compound	functional	result
trigonal Ge₂Sb₂Te₅(0001) with a hexagonal Ru₇B₃(0001) overlayer	r²SCAN+rVV10	d_min (film–substrate) 2.62 Å; dipole potential step across the interface 0.24 eV
tetragonal Pb₂ZrTiO₆(100) [perovskite (110)] with an orthorhombic RuB₂(110) overlayer	r²SCAN+rVV10	d_min (film–substrate) 1.41 Å
tetragonal ZrO₂(001) with a cubic LuMg(100) overlayer	r²SCAN+rVV10	d_min (film–substrate) 2.21 Å; dipole potential step across the interface -0.86 eV
Pnnm CuSe2(010) on P63mc ZnO(11-20)	r²SCAN+rVV10	d_min (film–substrate) 2.56 Å; dipole potential step across the interface -0.47 eV
trigonal SrZn₂P₂(0001) with a hexagonal SrPd₅(0001) overlayer	r²SCAN+rVV10	d_min (film–substrate) 2.34 Å; dipole potential step across the interface 0.73 eV
P42/mnm GeO2(100) on Fd-3m Si(100)	r²SCAN+rVV10	d_min (film–substrate) 1.68 Å; dipole potential step across the interface 1.07 eV
P-3m1 Co2AlSi2(0001) on R-3m KBiS2(11-20)	r²SCAN+rVV10	d_min (film–substrate) 2.18 Å; dipole potential step across the interface 1.31 eV
I4/mmm MoSi2(001) on I41/a BaWO4(001)	r²SCAN+rVV10	d_min (film–substrate) 1.67 Å; dipole potential step across the interface 1.28 eV
P3121 IrGe4(0001) on R-3 CrCl3(0001)	r²SCAN+rVV10	d_min (film–substrate) 3.62 Å; dipole potential step across the interface -0.44 eV
tetragonal PrSF(001) with a tetragonal NbP(103) overlayer	r²SCAN+rVV10	d_min (film–substrate) 2.21 Å; dipole potential step across the interface 0.20 eV
P4/mmm NbIr(101) on R-3 NaBiO3(0001)	r²SCAN+rVV10	d_min (film–substrate) 2.05 Å; dipole potential step across the interface 0.75 eV
I4/mmm WSi2(101) on Ia-3 Y2O3(110)	r²SCAN+rVV10	d_min (film–substrate) 1.72 Å; dipole potential step across the interface 3.06 eV